Calculated properties

At the r2SCAN, for the best-conducting or the mean polarisation level, SrAl3 (R-3m) shows an energy ħω_pl of the lowest plasma resonance (highest-conductivity or mean polarisation) of 12.97 eV.
According to r2SCAN, for the best-conducting or the mean polarisation, PdPt2Al6 (P-3m1) has an energy ħω_pl of the lowest plasma resonance (highest-conductivity or mean polarisation) of 3.05 eV.
At the r2SCAN+rVV10, for the best-conducting or the mean polarisation level, orthorhombic neodymium bismuth telluride Nd$_{2}$BiTe$_{4}$ (Imma) shows an energy ħω_pl of the lowest plasma resonance (highest-conductivity or mean polarisation) of 1.53 eV.
At the r2SCAN, for the best-conducting or the mean polarisation level, cubic potassium molybdenum oxide K$_{3}$Mo$_{4}$O$_{12}$ (Im$\bar{3}$m) shows an energy ħω_pl of the lowest plasma resonance (highest-conductivity or mean polarisation) of 1.97 eV.
According to r2SCAN, for the best-conducting or the mean polarisation, tetragonal NaLi$_{7}$Cu$_{4}$Pb$_{2}$Sn$_{2}$ (P$\bar{4}$2m) has an energy ħω_pl of the lowest plasma resonance (highest-conductivity or mean polarisation) of 2.13 eV.
At the r2SCAN, for the best-conducting or the mean polarisation level, rhombohedral Nd$_{14}$Cu$_{2}$P$_{6}$S$_{7}$ (R$\bar{3}$m) shows an energy ħω_pl of the lowest plasma resonance (highest-conductivity or mean polarisation) of 1.86 eV.
At the r2SCAN, for the best-conducting or the mean polarisation level, cubic intermetallic CuAu$_{3}$Ga$_{4}$Al$_{4}$ (P$\bar{4}$3m) (remark: above a zero of ε1 at 2.06 eV that is too damped to count) shows an energy ħω_pl of the lowest plasma resonance (highest-conductivity or mean polarisation) of 15.13 eV.
At the r2SCAN+rVV10, for the best-conducting or the mean polarisation level, MgSc2S3 (Immm) shows an energy ħω_pl of the lowest plasma resonance (highest-conductivity or mean polarisation) of 2.37 eV.
At the r2SCAN, for the best-conducting or the mean polarisation level, La8Pt3Te5 (R-3m) (remark: above a zero of ε1 at 1.75 eV that is too damped to count) shows an energy ħω_pl of the lowest plasma resonance (highest-conductivity or mean polarisation) of 13.45 eV.
At the r2SCAN, for the best-conducting or the mean polarisation level, Mn3FeGe2 (Ibam) (remark: above a zero of ε1 at 0.91 eV that is too damped to count) shows an energy ħω_pl of the lowest plasma resonance (highest-conductivity or mean polarisation) of 17.62 eV.
According to r2SCAN, for the best-conducting or the mean polarisation, rhombohedral intermetallic Li$_{4}$Au$_{2}$InSn (R3m) has an energy ħω_pl of the lowest plasma resonance (highest-conductivity or mean polarisation) of 2.69 eV.
According to r2SCAN, for the best-conducting or the mean polarisation, rhombohedral sodium lithium tin antimonide Na$_{4}$Li$_{8}$Sn$_{3}$Sb (R3m) (remark: above a zero of ε1 at 0.96 eV that is too damped to count) has an energy ħω_pl of the lowest plasma resonance (highest-conductivity or mean polarisation) of 11.31 eV.
According to r2SCAN, for the best-conducting or the mean polarisation, trigonal aluminum titanium nitride AlTi$_{4}$N$_{5}$ (P3m1) (wavelength: 800, thickness: 10) (remark: above a zero of ε1 at 2.54 eV that is too damped to count) has an energy ħω_pl of the lowest plasma resonance (highest-conductivity or mean polarisation) of 12.36 eV.
At the r2SCAN+rVV10, for the best-conducting or the mean polarisation level, trigonal La$_{4}$Mg$_{2}$P$_{3}$S$_{2}$ (P$\bar{3}$m1) shows an energy ħω_pl of the lowest plasma resonance (highest-conductivity or mean polarisation) of 1.63 eV.
According to r2SCAN, for the best-conducting or the mean polarisation, tetragonal Ca$_{2}$Nd$_{2}$TeSe$_{3}$ (I4/mmm) has an energy ħω_pl of the lowest plasma resonance (highest-conductivity or mean polarisation) of 1.86 eV.
According to r2SCAN, for the best-conducting or the mean polarisation, rhombohedral barium bismuth oxide Ba$_{7}$Bi$_{8}$O$_{24}$ (R32) (remark: above a zero of ε1 at 0.53 eV that is too damped to count) has an energy ħω_pl of the lowest plasma resonance (highest-conductivity or mean polarisation) of 1.73 eV.